When the surface reaction HI* + F* → HF* + I* on the Mo(110) surface is calculated with optB88-vdW//rev-vdW-DF2 (remark: not checked against measurements), the reaction energy for separately adsorbed reactants and products is -0.70 eV.